Q: What does HISS give for neutral Ni on the Fe site (7-fold site) in Fe<sub>8</sub>NiY<sub>3</sub> [R-3m] (periodic cell with 36 atoms)?
A: The largest local spin magnetic moment μ<sub>spin</sub> is 3.029 μB.

Task: estimate the r2SCAN+rVV10 result for vanadium substituting for Sc in O<sub>2</sub>ScY [R-3m] (1 in every 7 substituted).
Answer: ΔE<sub>sub</sub> 2.11 eV

Task: estimate the PET-MAD-S 1.6 (machine-learned potential) result for ordered Ba<sub>0.5</sub>Sr<sub>0.5</sub>F(11-20) surface [R-3m] (thickness t = 8.8 Å).
Answer: γ<sub>surf</sub> 0.40 J/m2

Task: estimate the vdW-DF-cx result for PdSe<sub>2</sub>(010) surface [Pa-3] (thickness t = 12.0 Å).
Answer: computed E<sub>gap</sub> 0.00 eV
As measured, bulk PdSe2 (Pbca) has a band gap of 0.4 eV (thermal gap).

Task: estimate the PBEsol result for a neutral vacancy on the La sublattice in Ge<sub>3</sub>La<sub>2</sub>Pd<sub>4</sub>Si [P-4m2] (periodic cell with 30 atoms).
Answer: density of states within about 0.4 eV of the Fermi energy 0.532 states/eV per atom

Task: estimate the PBEsol result for Cd<sub>2</sub>HgSeTe<sub>2</sub>(010) surface [Cm] (thickness t = 9.0 Å).
Answer: ionization energy 5.26 eV

Q: What does HSE06+D3(BJ) give for As<sub>8</sub>Te<sub>3</sub> [C2/m] (remark: doubtful: the average over energy may be far from the value at the Fermi level itself, and can even change the other way)?
A: The density of states within about 0.4 eV of the Fermi energy is 0.135 states/eV per atom.

Task: estimate the r2SCAN+rVV10 result for a neutral vacancy on the O sublattice in FeLa<sub>2</sub>O<sub>6</sub>Zn [R-3] (periodic cell with 40 atoms).
Answer: density of states within about 0.4 eV of the Fermi energy 0.090 states/eV per atom, spin polarization ratio near the Fermi energy 81.20 %, total magnetic moment per cell 18 μB and largest local spin magnetic moment μ<sub>spin</sub> 3.815 μB

Q: What does HSE06 give for Ni substituting for Pt (site 3 of 3) in AuPt<sub>5</sub> [P4/mmm] (doped with 10% nickel)?
A: The largest local spin magnetic moment μ<sub>spin</sub> is 1.434 μB.

Q: What does vdW-DF-cx give for Cl substituting for Te in Hf3S3Se2Te [P3m1] (1 in 4)?
A: The density of states within about 0.4 eV of the Fermi energy is 0.240 states/eV per atom.

Q: What does SevenNet-l3i5 (machine-learned potential) give for a neutral N interstitial in Ga<sub>2</sub>Mg<sub>4</sub>N [I4<sub>1</sub>/amd] (28-atom cell, μ<sub>i</sub> = μ<sub>i</sub>(pure element))?
A: The E<sub>form</sub> is -0.85 eV.

Q: What does AM05 give for Bi substituting for Si (site 7 of 7) in Sn8Si7C [P1] (1 in 14)?
A: The density of states within about 0.4 eV of the Fermi energy is 0.208 states/eV per atom.